First-principles data

DFT (r2SCAN) gives AgHg2InSe4 in Fmm2 a volume of 28.9 Å3/atom.
HSEsol predicts that CrP4V3 in Pm (-2% biaxial strain in the (001) plane) has a volume of 12.0 Å3/atom.
DFT (PBEsol) gives NiRu2 in Cmcm a volume of 12.4 Å3/atom.
DFT (PBEsol) predicts that MoNb in Pm-3m has a volume of 16.3 Å3/atom.